Calculated properties

compound  space group  method  remark  formation energy referenced to the P4mm phases of Sc2PdAu3 and Hf2PdAu3 [meV per atom]
Hf3ScPd2Au6  I4mm  vdW-DF-cx  doubtful: it includes the strain energy of another functional's geometry  -0.324